Within r²SCAN, an isolated Co solute atom in 211 MAX phase V2AlC (remark: it replaces Al; with a chemical potential of -0.67 eV for the replaced atom) is found to have a dissolution energy from the elemental solute of 0.50 eV.